r²SCAN+U shifted to the HSE06 gap run on monoclinic FeGa2VO6 (C2/c) finished: computed absorption threshold measured from the band-gap energy = 0.19 eV, energy at which direct absorption first reaches 10 per micrometre = 2.69 eV, direct absorption coefficient at 589 nm = 0.00 per μm, ideal solar cell efficiency η (thickness L = 0.5 μm, direct absorption) = 21.1 %